Task: estimate the r2SCAN+rVV10 result for a freestanding Hf₀.₅Zr₀.₅O₂ membrane with (101) faces and 6 cation layers, derived from the polar oIII polymorph (Pca2_1) (polarization along the c axis, alternating Hf/Zr layers, OH⁻ added to the positive side and H⁺ to the negative side, 1 of each per 37 Å² surface cell) (remark: not checked against measurements).
Answer: mean bond length of O bound to 2 cations (at the polarization's negative face) 1.98 Å, mean Bader charge of O bound to 2 cations (at the polarization's negative face) -1.24 e, mean bond length of O bound to 3 cations (at the polarization's negative face) 2.15 Å, mean Bader charge of O bound to 3 cations (at the polarization's negative face) -1.32 e, mean bond length of OH bound to 2 cations (at the polarization's negative face) 2.23 Å and mean Bader charge of OH bound to 2 cations (at the polarization's negative face) -0.71 e